Computed values

Within PBEsol on r2SCAN+rVV10 geometries, a polar orthorhombic Hf$_{0.5}$Zr$_{0.5}$O$_{2}$(111) thin film (space group Pca2_1) with iridium (111) top and bottom electrodes shorted together (6 cation planes thick, ordered alloy, fcc Ir strained to fit the film, abrupt single-domain model, polarization counted from cubic fluorite, with 1/2 H added for each outermost cation at its top interface, polarized away from the top interface) (remark: not checked against measurements; includes any change in the interface's reconstruction) is found to have an energy change from the stoichiometric interface, relative to H$_{2}$ at 0 K, uncorrected of -0.43 eV per H added.